Calculated properties

[HLE17] ordered GeSe0.5Te0.5, isolated sheet, +0.75% equibiaxial in-plane strain (remark: doubtful): ionization energy = 5.51 eV
[MACE-MPA-0+D3(BJ) (machine-learned potential)] YP5 (yttrium phosphide) (space group P21/m), +3% strain along [100], no Poisson relaxation: energy relative to the unstrained cell = 3.949 meV/atom, uniaxial stress, positive in tension = 2.179 GPa
[GGA-PBEsol] Ba2IrCuO6 (barium iridium copper oxide) (space group I4/m), +1% biaxial strain parallel to (100): spin polarisation near the Fermi level = 45.99 %, mean in-plane stress, positive in tension = 1.838 GPa
[r²SCAN] ordered Hg0.25Cd0.75S0.875Se0.125 (space group P3m1), +1% biaxial strain parallel to (11-20): energy relative to the unstrained cell = 1.101 meV/atom, mean in-plane stress, positive in tension = 0.778 GPa